Calculated properties

LaAuO2 (lanthanum gold oxide) [R-3m, No. 166] (+0.5% biaxial strain in the (0001) plane) was studied in DFT-HSE06, where its calculated smallest direct gap equals 3.807 eV, its energy relative to the unstrained cell equals 0.497 meV/atom and its mean in-plane stress, positive in tension equals 0.820 GPa.

Within GW (G0W0 from PBEsol), CsCuTe (cesium copper telluride) [P-6m2, No. 187] is found to have a calculated smallest direct gap of 1.381 eV.

Within MGGAC, BaSeSO6 [R3, No. 146] (-0.8% biaxial strain in the (0001) plane) is found to have a calculated smallest direct gap of 5.066 eV.

Within DFT-HSE06, MgZn5CdTe7 [Cm] is found to have a calculated smallest direct gap of 2.147 eV.

Ge3Si2C [I-4m2, No. 119] (+1% biaxial strain in the (001) plane) was studied in LAK (remark: doubtful: the gap is so narrow that the bands may be crossed or inverted), where its calculated smallest direct gap equals 0.121 eV.

Measurements on InLiS2 (Pna21) find a band gap of 3.57 eV (298 K). Within r2SCAN0, chalcopyrite InLiS2 [I-42d, No. 122] is found to have a calculated smallest direct gap of 4.223 eV.

K2RbBiF6 (potassium rubidium bismuth fluoride) [R3, No. 146] (+3% biaxial strain in the (11-20) plane, other dimensions held) was studied in DD-RSH-CAM, where its calculated smallest direct gap equals 9.480 eV.

Within HSE06+D3, TeAsF [P3m1, No. 156] is found to have a calculated smallest direct gap of 2.019 eV.

SnPtS4 (tin platinum sulfide) [P-3m1, No. 164] (at 1 GPa) was studied in DFT (LDA), where its calculated smallest direct gap equals 1.292 eV.

Within SOGGA11-X, Au3CuCl4 (gold copper chloride) [I-42m, No. 121] (on the lattice of Ag3CuCl4) is found to have a calculated smallest direct gap of 2.864 eV.

Within rev-vdW-DF2, Al3Ir3TiHf2Mg3 [Imm2, No. 44] (+1.5% biaxial strain in the (001) plane, other dimensions held) is found to have a calculated smallest direct gap of 1.072 eV.

Within DFT-HSE06, NbBaSbO6 [Cm, No. 8] is found to have a calculated smallest direct gap of 4.713 eV.